DFT results

[HSE06] γ-MnO2 (C2/m), (001) surface, 6.0 Å film (remark: not the ground state): ionization potential (IP) = 8.42 eV
[PBEsol] MgAlGaSe2Te2 (C2): enthalpy of formation = -0.66 eV/atom
[HSE06] Cu2 Sb1 Te3(010) (Cc, no. 9), film 22.0 angstroms in thickness (remark: doubtful: it includes the strain energy of another functional's geometry): surface energy = 0.05 J/m2
[PBEsol] C3 Hf5 N3 Zr1 (Amm2, no. 38), neutral zirconium-on-hafnium antisite (next to 4 C and 2 N), relative to the pure elements, supercell of 24 atoms: formation enthalpy = 0.09 eV
[HSE06+D3(BJ)] Cl1 Mo3 S7 Zr1 (P1, no. 1), pair in the middle configuration: density of states within about 0.4 eV of the Fermi energy = 0.067 states/eV per atom
[r2SCAN] Hf3Zn2In (P4/mmm): bulk modulus = 113 GPa
[r2SCAN] Co6Ni7Cu (P3m1), Ag substituting for Ni (site 6 of 7), 14.3% Ag (remark: doubtful): net spin magnetisation per cell = 14.82 μB
[HSE06] α-GeS: calculated width of the largest electronic gap close to E_F = 1.701 eV, calculated energy gap between occupied and unoccupied states = 1.701 eV; vs expt.: band gap 1.6 eV
[r2SCAN] Ba1 Cu4 P2(110) (C2/m, no. 12), film 3.8 angstroms in thickness: surface energy = 0.94 J/m2
[SevenNet-0 (machine-learned potential)] Ca2 O6 Pd1 Pt1 (P312, no. 149): arithmetic mean of the Voigt and Reuss shear moduli = 32.70 GPa, Young's modulus (Voigt–Reuss–Hill average) = 87.85 GPa, highest zone-center phonon frequency of the computed cell = 606.6 1/cm, CaPdO3–CaPtO3 mixing energy (P6322 endmembers as reference) = -3.716 meV atom⁻¹, Poisson's ratio (Hill) = 0.343, polycrystalline longitudinal elastic wave velocity v_l = 4.936 km s⁻¹
[MS-PBEl] In1 Ti3 (Pm-3n, no. 223), magnesium on the indium site, 1 in every 8 substituted: density of states within about 0.4 eV of the Fermi energy = 1.358 states/eV per atom
[LDA] N1 O3 Y3 (R-3m, no. 166), phosphorus on the nitrogen site, 1 in every 4 substituted: calculated width of the largest electronic gap close to E_F = 1.477 eV, calculated energy gap between occupied and unoccupied states = 1.477 eV
[mBEEF] scheelite-type BaWO4, silver on the tungsten site, 1 in every 4 substituted: substitutional energy = 14.00 eV
[PET-OMAD-S (machine-learned potential)] Lu2 Te3(11-20) (R-3, no. 148), film 14.6 angstroms in thickness: surface energy = 0.46 J/m2
[PBEsol] WMo (P4/nmm), (100) surface, 11.1 Å film: E_vac − E_F = 4.71 eV
[HSEsol] Cd1 O1, slab model of the (10-10) surface, thickness ~13 Å, S replacing the outermost O atoms: ionization potential (IP) = 6.02 eV
[LDA] Nb5 Ru1 (P4/mmm, no. 123), neutral missing niobium atom (site 3 of 3), 24 atoms per supercell: density of states within about 0.4 eV of the Fermi energy = 0.922 states/eV per atom
[PBEsol] B1 C1 Li1(11-20) (P6_3/mmc, no. 194), film 4.1 angstroms in thickness: surface energy = 3.20 J/m2
[HISS] F1 Ga1 S1 (Pnnm, no. 58), 2D sheet, 1 monolayer: electron affinity (EA) = 4.19 eV
[TASK] Co1 Na1 Ni2 O6 (C2/m, no. 12): calculated minimum direct energy gap = 1.198 eV
[HSEsol] Cl4 Fe1 K1(001) (P2_1/c, no. 14), film 9.7 angstroms in thickness: calculated electronic band gap = 3.50 eV
[PET-OMat-S (machine-learned potential)] Au1 Ca3 Pd2 (Cmmm, no. 65): arithmetic mean of the Voigt and Reuss shear moduli = 21.63 GPa, Young's modulus (Voigt–Reuss–Hill average) = 56.97 GPa, Poisson's ratio (Hill) = 0.317, polycrystalline longitudinal elastic wave velocity v_l = 3.551 km s⁻¹, transverse wave speed c_T in a polycrystalline solid = 1.838 km s⁻¹, Θ_D (elastic) = 215.7 K
[PBEsol] Co2 Ni8 Pt1 (C2/m, no. 12): cell length a = 12.71 Å, lattice constant b = 3.503 Å, c lattice constant = 5.561 Å, density = 10.87 g cm⁻³, nearest-neighbor distance averaged over all atoms = 2.429 Å, cell angle beta (conventional cell) = 105.1 °
[PBEsol] Cd6S5Se (Pmmm), As substituting for S (site 3 of 3), 1 in 20: density of states within about 0.4 eV of the Fermi energy = 0.253 states/eV per atom